Y2O2(O2) in C2/m, for T = 300 K
functional: r2SCAN
100 × F_cubic/F_harmonic at classical thermal displacements: 18
percentage share of four-phonon interactions in the scattering of heat-conducting phonons: 4
100 × κ_C/(κ_P + κ_C): 1

KCu3Te2 in C2/m
functional: HSE06 + spin-orbit coupling
intrinsic S(900 K) along the σ_max axis: 260 μV K⁻¹
intrinsic thermopower along the second most conductive direction at 900 K: -726 μV K⁻¹
intrinsic thermopower along the third most conductive direction at 900 K: -803 μV K⁻¹

MnGa4O8 in C2/m
functional: r2SCAN+U
rms displacement of Mn along the a axis at 298 K: 0.064 angstrom
b-axis RMS displacement of Mn at 298 K: 0.052 angstrom
rms vibrational amplitude of manganese in the c direction at 298 K: 0.054 angstrom
rms displacement of Ga along the a axis at 298 K: 0.065 angstrom
b-axis RMS displacement of Ga at 298 K: 0.057 angstrom
rms vibrational amplitude of gallium in the c direction at 298 K: 0.064 angstrom

Cu3MnSe2S2 in Cmm2
functional: r2SCAN
remark: without LO-TO splitting
highest optical phonon frequency at Γ: 385 cm^-1

NH4CdCl3 in Pnma
functional: r2SCAN+rVV10
remark: has imaginary modes
largest imaginary phonon frequency: -171 cm^-1
high-frequency edge of the phonon DOS: 3430 cm^-1
maximum longitudinal phonon frequency at the Gamma point: 3430 cm^-1

ZrSi64 in P-43m
functional: r2SCAN
Zr root mean square displacement (1D RMSD) at 0 K: 0.034 angstrom
Si root mean square displacement (1D RMSD) at 0 K: 0.049 angstrom

Na2PtO3 in Fddd, holes
functional: r2SCAN + spin-orbit coupling
max. power factor/τ (T = 300 K): 11 ×10¹⁰ W/(m K² s)
max. power factor/τ (T = 600 K): 13 ×10¹⁰ W/(m K² s)
max. power factor/τ (T = 900 K): 12 ×10¹⁰ W/(m K² s)

CuZnRhO4 in Imma, for T = 300 K
functional: r2SCAN
lattice thermal conductivity (k_L): 23 W m⁻¹ K⁻¹
lattice thermal conductivity without isotope scattering: 24 W m⁻¹ K⁻¹
κ_lat (grain size 100 nm): 9.8 W m⁻¹ K⁻¹
lattice component of thermal diffusivity: 7.7 mm²/s
constant-volume volumetric heat capacity ρc_v: 3.01 MJ/(m³ K)
heat-capacity-weighted anharmonic linewidth (% of frequency): 1.2

cristobalite-like GeSe2 in I-42d
functional: r2SCAN+rVV10
high-frequency edge of the phonon DOS: 318 cm^-1
maximum longitudinal phonon frequency at the Gamma point: 305 cm^-1
average phonon wavenumber: 160 cm^-1
Θ_D from the first moment of the phonon DOS: 307 K
largest phonon DOS gap: 37 cm^-1
vibrational zero-point energy: 29.8 meV per atom

NH4Be2(BO3)F2 in R3
functional: r2SCAN+rVV10 and r2SCAN
α_e: 2.68
electron-polaron binding energy E_b: 223 meV
effective mass of the electron polaron: 0.99 m_e
average ħω_LO: 80 meV

Hg3AsS4Br in P6_3mc
functional: r2SCAN
C11: 72.1 GPa
C12: 29.5 GPa
C13: 15.1 GPa
C33: 21.9 GPa
C44: 9.4 GPa

BaTi2O5 in C2, electrons
functional: HSE06 + spin-orbit coupling
Seebeck coefficient S at T = 900 K and doping concentration 1e+18 cm⁻³: -661 μV K⁻¹
Seebeck coefficient S at T = 900 K and doping concentration 1e+19 cm⁻³: -463 μV K⁻¹
Seebeck coefficient S at T = 900 K and doping concentration 1e+20 cm⁻³: -268 μV K⁻¹
Seebeck coefficient S at T = 900 K and doping concentration 1e+21 cm⁻³: -101 μV K⁻¹